DFT results

Mg2Sc2Si2O (I4/mmm) by r2SCAN-L → volume per atom 17.9 Å³ per atom
Li2HfCl6 (R-3), -3% uniaxial strain along [11-20] by HSE06+D3 → volume per atom 22.6 Å³ per atom